DFT results

With MACE-MPA-0 (machine-learned potential), we obtain for Cs2KTl3I6 [Cm] a heat of formation of -1.21 eV/atom. Calculations on orthorhombic SnNb₈ [Fmmm] with hybrid DFT (HSE06) yield a heat of formation of -0.07 eV/atom. Calculations on Cs2SeF2Cl4 [I4/mmm] with r²SCAN+SOC yield a heat of formation of -1.69 eV/atom. With DFT (LDA), we obtain for Na2YScSe2S2 [P2/m] a heat of formation of -1.81 eV/atom. With SCAN, we obtain for rhombohedral HgSnCs₂Br₆ [R-3] (remark: doubtful: it includes the strain energy of another functional's geometry) a heat of formation of -1.35 eV/atom. Calculations on In5N2As2Sb [R3m] with DFT (PBEsol) yield a heat of formation of 0.16 eV/atom. With DFT (r2SCAN), we obtain for orthorhombic CdHOF [Pmn2₁] a heat of formation of -1.69 eV/atom. Calculations on CaRhP [P63/mmc] with DFT (PBEsol) yield a heat of formation of -0.97 eV/atom. With MACE-MPA-0 (machine-learned potential), we obtain for Ti3Ni3InGa2 [Amm2] a heat of formation of -0.45 eV/atom. With DFT (PBEsol), we obtain for cubic MoLiNa₂F₆ [Fm-3m] a heat of formation of -2.52 eV/atom. With MS-PBEl, we obtain for HfTi3N4 [Pmmm] (remark: doubtful: it includes the strain energy of another functional's geometry) a heat of formation of -1.66 eV/atom. Calculations on monoclinic LiO₂Cl [C2/c] with GAM (remark: doubtful: it includes the strain energy of another functional's geometry) yield a heat of formation of -0.55 eV/atom. Calculations on trigonal rubidium monosilicide [P3m1] with rev-vdW-DF2 yield a heat of formation of 0.08 eV/atom. Calculations on hexagonal MoTa₅N₆ [P-62m] with SCAN (remark: doubtful: it includes the strain energy of another functional's geometry) yield a heat of formation of -1.13 eV/atom. With DFT (PBEsol), we obtain for orthorhombic ordered Ge₀.₈Sn₀.₂S₀.₆Se₀.₄ [Imm2] a heat of formation of -0.29 eV/atom. With BLYP, we obtain for tetragonal Ni₂V₃ [I4/mmm] a heat of formation of -0.16 eV/atom. With OFR2, we obtain for cubic SnAg₄Mg [F-43m] a heat of formation of -0.01 eV/atom. Calculations on tetragonal AlNi₇ [I4/mmm] with PET-OMat-S (machine-learned potential) yield a heat of formation of -0.21 eV/atom. Calculations on hexagonal GaCuMn [P6₃/mmc] with DFT (LDA) (remark: doubtful: it includes the strain energy of another functional's geometry) yield a heat of formation of 0.01 eV/atom. Calculations on Pd2AgAu [P2/m] with SevenNet-0 (machine-learned potential) yield a heat of formation of -0.05 eV/atom. Calculations on HfNb3C2P2 [P3m1] with DFT (r2SCAN) yield a heat of formation of -1.02 eV/atom. Calculations on cubic PbZnCs₂Cl₆ [Fm-3m] with PBEsol+D3(BJ) (remark: doubtful: it includes the strain energy of another functional's geometry) yield a heat of formation of -1.78 eV/atom. With DFT (PBEsol), we obtain for hexagonal ScYLa₂O₆ [P-6m2] a heat of formation of -3.26 eV/atom. Calculations on tetragonal ordered IrGa₀.₇₅Al₀.₂₅ [P4/mmm] with DFT (LDA) yield a heat of formation of -0.55 eV/atom.